Calculated properties

| compound | symmetry | theory | formation enthalpy [eV atom⁻¹] |
|---|---|---|---|
| Sc₇ZrMg₆ | Amm2 | PET-MAD-S 1.6 (machine-learned potential) | -0.02 |